Calculated properties

cubic CaO(100) on a tetragonal CdGeAs2(110) substrate
functional: r2SCAN+rVV10
work of separation: 0.45 J/m²
shortest distance across: 1.90 Å
interface dipole: -1.57 eV

ZnO(000-1) covered by Sc
functional: r2SCAN with HSE06 band edges
remark: this method failed its lab check
electron barrier: -0.34 eV
hole barrier: 2.84 eV